Mn2CrSbO6 in P21/c
functional: r2SCAN+U
rms displacement at 298 K (Sb, a): 0.053 Å
rms displacement at 298 K (Sb, b): 0.052 Å
rms displacement at 298 K (Sb, c): 0.053 Å
rms displacement at 298 K (O, a): 0.079 Å
rms displacement at 298 K (O, b): 0.080 Å
rms displacement at 298 K (O, c): 0.083 Å

RhInSr3O6 in R-3c
functional: DFT (r2SCAN)
rms displacement at 298 K (Sr, c): 0.078 Å
rms displacement at 298 K (Sr, perpendicular to c): 0.073 Å
rms displacement at 298 K (In, c): 0.059 Å
rms displacement at 298 K (In, perpendicular to c): 0.070 Å
rms displacement at 298 K (Rh, c): 0.052 Å
rms displacement at 298 K (Rh, perpendicular to c): 0.057 Å

ZnCdMg2S4 in I-42m
functional: DFT (r2SCAN)
rms displacement at 298 K (Mg, c): 0.111 Å
rms displacement at 298 K (Mg, perpendicular to c): 0.110 Å
rms displacement at 298 K (Cd, c): 0.124 Å
rms displacement at 298 K (Cd, perpendicular to c): 0.117 Å
rms displacement at 298 K (Zn, c): 0.110 Å
rms displacement at 298 K (Zn, perpendicular to c): 0.111 Å

MnNbO3 in P-1
functional: r2SCAN+U
rms displacement at 298 K (Mn, a): 0.080 Å
rms displacement at 298 K (Mn, b): 0.082 Å
rms displacement at 298 K (Mn, c): 0.085 Å
rms displacement at 298 K (Nb, a): 0.059 Å
rms displacement at 298 K (Nb, b): 0.062 Å
rms displacement at 298 K (Nb, c): 0.067 Å

Mg2VO3 in P-3m1
functional: r2SCAN+U
rms displacement at 298 K (Mg, c): 0.064 Å
rms displacement at 298 K (Mg, perpendicular to c): 0.063 Å
rms displacement at 298 K (V, c): 0.053 Å
rms displacement at 298 K (V, perpendicular to c): 0.058 Å
rms displacement at 298 K (O, c): 0.063 Å
rms displacement at 298 K (O, perpendicular to c): 0.064 Å

InCa3Na3P4 in P63mc
functional: DFT (r2SCAN)
rms displacement at 298 K (P, c): 0.115 Å
rms displacement at 298 K (P, perpendicular to c): 0.118 Å

γ-NH4I
functional: r2SCAN+rVV10
rms displacement at 298 K (N, c): 0.175 Å
rms displacement at 298 K (N, perpendicular to c): 0.169 Å
rms displacement at 298 K (H, c): 0.236 Å
rms displacement at 298 K (H, perpendicular to c): 0.231 Å
rms displacement at 298 K (I, c): 0.156 Å
rms displacement at 298 K (I, perpendicular to c): 0.158 Å

GaAl4Sb5 in Imm2
functional: r2SCAN+rVV10
rms displacement at 298 K (Ga, a): 0.107 Å
rms displacement at 298 K (Ga, b): 0.107 Å
rms displacement at 298 K (Ga, c): 0.106 Å
rms displacement at 298 K (Al, a): 0.106 Å
rms displacement at 298 K (Al, b): 0.104 Å
rms displacement at 298 K (Al, c): 0.105 Å